Task: estimate the HISS result for BeMgGe<sub>2</sub>As<sub>4</sub> (I-4).
Answer: electron band mass 0.22 m_0

Task: estimate the r2SCAN result for RbClF2 (C2/m).
Answer: electron band mass 1.59 m_0

Q: What does HSE06 give for Sn5GeSi4C2 (Cm) (-1% biaxial strain in the (001) plane)?
A: The volume is 21.3 Å³/atom.

Task: estimate the HSE06 result for InBSb2 (R3m).
Answer: calculated band-gap energy 0.00 eV

Q: What does optB88-vdW give for WVNbTi (F-43m)?
A: The near-Fermi-level density of states (DOS, window half-width ≈ 0.2 eV) is 1.700 states/eV per atom and the average v<sub>F</sub> is 3.775 10⁵ m/s.

Q: What does CHGNet 0.3.0 (machine-learned potential) give for V<sub>2</sub>LuYO<sub>8</sub> (I-4m2)?
A: The B<sub>0</sub> is 122 GPa.

Task: estimate the r2SCAN result for ordered SnSi<sub>1.5</sub>Ge<sub>0.5</sub>C<sub>2</sub> (R3m) (under 4.5 GPa pressure).
Answer: volume change -2.923 %

Q: What does LAK give for Mg6AgZn (I4/mmm)?
A: The volume is 20.3 Å³/atom.

Task: estimate the HSE06 result for Ga3AlBAs5 (R3m) (remark: doubtful: it includes the strain energy of another functional's geometry).
Answer: formation energy per atom -0.29 eV/atom

Q: What does PET-OMat-S (machine-learned potential) give for chalcopyrite InLiTe<sub>2</sub>?
A: The volume is 34.1 Å³/atom.

Q: What does PET-OMAD-S (machine-learned potential) give for GaCaBa (I4mm)?
A: The shear modulus (VRH average) is 12.59 GPa, the aggregate Young's modulus Y (VRH) is 31.25 GPa, the C<sub>11</sub> is 36.82 GPa, the C<sub>12</sub> is 16.25 GPa, the C<sub>13</sub> is 14.55 GPa and the C<sub>33</sub> is 22.81 GPa.

Q: What does MACE-MPA-0 (machine-learned potential) give for Ba2LaBiO6 (R-3) (remark: doubtful: the cell is unstable against strain in DFT)?
A: The B<sub>0</sub> is 104 GPa.